MgGaTlSe2Te2 (C2), +1.5% shear strain between [001] and [010] | PET-MAD-S 1.6 (machine-learned potential) | lowest zone-center optical phonon frequency (negative if imaginary): 54.82 cm^-1
Ta2Si3C5 (P3m1, #156), uniaxial strain ε = -0.75% along [0001] | r²SCAN (remark: without LO-TO splitting) | ω_max(Γ): 830 cm^-1
Rb3TeF (Pm-3m, #221) | PET-OMAD-S (machine-learned potential) (remark: without LO-TO splitting) | ω_max(Γ): 173 cm^-1
La2PtAgZn4 (Amm2, #38) | HSE12 | mean atomic volume: 21 Å^3/atom